{"formula": "Zn7Ga3", "sg": "P-1", "case": "neutral Zn vacancy (site 3 of 4), 30-atom cell, Ga-rich", "xc": "vdW-DF-cx", "remark": "doubtful: it includes the strain energy of another functional's geometry", "formation energy [eV]": 0.5}
{"formula": "hexagonal SnZnS2", "sg": "P63mc", "case": "2D sheet, 3L", "xc": "rVV10", "cleavage energy [J/m²]": 1.1}